Simulation summary

We ran HSE06+D3(BJ) on C₄Br₄S₃ in P1̄ and found that its average electron effective mass is 1.46 m₀.